Fe9Ga2Al in I4/mmm; vdW-DF-cx; density of states within about 0.4 eV of the Fermi level 0.947 states/eV per atom; spin polarisation near the Fermi level -39.21 %; largest spin moment on one atom 2.403 μB
yttrium(III) telluride, freestanding sheet; vdW-DF-cx; calculated band gap 1.2 eV
SnHfO4 in P-4m2, on the lattice of HfTiO4; revTPSS; calculated band gap 2.2 eV
SnHfSiO6 in P2221, P2221 order with 100% unlike pairs; revPBE (remark: doubtful); hole mass (harmonic mean over directions) 3.663 m_e